First-principles data

We ran RPBE on rescaled r2SCAN geometries on F trapped at a vacancy of Si in CoSi2 (space group Fm-3m) (F next to 1 Si and 2 Co) (remark: not checked against measurements) and found that its binding energy of interstitial F to the vacancy (positive if they attract, without zero-point energy) is 1.11 eV and its binding energy of interstitial F to the vacancy (positive if they attract, with zero-point energy from r2SCAN) is 1.09 eV.

We ran r2SCAN on HSE06 geometries on the complex formed by a substitutional sulfur impurity at the nitrogen site and a substitutional germanium impurity at the aluminum site in AlN (aluminum nitride) (charge -1, spin 1/2, about Cs symmetry, nucleus: Ge with 2 N at 2.00 Å, 1 S at 2.52 Å and 2 Al at 2.58 Å, part of the defect and with the most spin) and found that its quadrupole coupling eQVzz/h of ⁷³Ge is 67.3 MHz and its net spin on the atom (in its Voronoi cell) is 0.404 electrons.